DFT results

Crystal, Space group, Case, Functional, Density of electronic states g(E) within roughly 0.4 eV on either side of the Fermi level [states/eV per atom]
AuAg12In3, Pmmm, "cadmium incorporated on the silver sublattice (site 5 of 5), 4.17% Cd", WC, 0.291
BaSrPd4As4, C2/m, "silicon incorporated on the arsenic sublattice (site 1 of 2), 1 in 12", PBE, 0.466